DFT results

Compound  Symmetry  System  Functional  Remark  Result
B2 LuPd  -  -  r²SCAN  not checked against measurements  G/A (ballistic) across (001) 0.797 ×10¹⁵ S/m²; G/A (ballistic) across (110) 0.899 ×10¹⁵ S/m²; G/A (ballistic) across (111) 0.940 ×10¹⁵ S/m²; mean ballistic G/A, averaged over all planes 0.892 ×10¹⁵ S/m²
Ti2Pd3  Cmcm  r2SCAN structure, axes c < b < a  r²SCAN  -  G/A (ballistic) across (111) 0.477 ×10¹⁵ S/m²
ReCoB  Pnma  r2SCAN structure, axes b < a < c  r²SCAN  -  G/A (ballistic) across (111) 0.651 ×10¹⁵ S/m²
perovskite LaPdO3  -  r2SCAN structure, axes c < a < b  GGA-PBEsol  -  G/A (ballistic) across (111) 0.409 ×10¹⁵ S/m²